At the PW6B95-D3(BJ)//ωB97X-D3(BJ) level, the gas-phase abstraction Co(EtCp)2 + OH → Co(cyclo[C(CH2CH2)CHCHCHCH])(EtCp) + H2O (remark: the same calculation in ωB97M-V missed its lab check on transition metals' reaction enthalpies; a species has a lower, rearranged form) shows an enthalpy change from reactants to products at 298 K of -67.5 kJ/mol.